Simulation summary

| compound | symmetry | theory | remark | highest optical phonon frequency at Γ [cm⁻¹] |
|---|---|---|---|---|
| BiSb3Se4Te2 | No. 6 | PET-OMAD-S+D3(BJ) (machine-learned potential) | without LO-TO splitting | 183 |
| GaInS2 | No. 186 | PBE+D3(BJ) | without LO-TO splitting | 329 |